At the MACE-MPA-0 (machine-learned potential) level, LiSiYb in P-6m2 (remark: without LO-TO splitting) shows a highest Γ-point phonon frequency of 402 cm-1. At the PET-OMat-S (machine-learned potential) level, AgCu$_{2}$Hf$_{3}$S$_{8}$ in R-3m (remark: without LO-TO splitting) shows a highest Γ-point phonon frequency of 359 cm-1. According to SevenNet-l3i5 (machine-learned potential), BaHf$_{2}$O$_{6}$Sn in Fm-3m (remark: without LO-TO splitting) has a highest Γ-point phonon frequency of 793 cm-1. According to r2SCAN+D3(BJ)-ATM, Ge$_{2}$O$_{6}$SrZn in R-3 (remark: without LO-TO splitting) has a highest Γ-point phonon frequency of 665 cm-1. According to PET-OMAD-S (machine-learned potential), Au$_{6}$GaZn in P-6m2 (remark: without LO-TO splitting) has a highest Γ-point phonon frequency of 160 cm-1. According to r2SCAN meta-GGA, Li2CaMgCl6 in R3 (remark: without LO-TO splitting) has a highest Γ-point phonon frequency of 316 cm-1. At the PET-OMat-S+D3(BJ) (machine-learned potential) level, YAuTe2 in P-3m1 (remark: without LO-TO splitting) shows a highest Γ-point phonon frequency of 165 cm-1. According to EAM (force field), Ni$_{3}$Ti in Fm-3m (remark: without LO-TO splitting) has a highest Γ-point phonon frequency of 293 cm-1.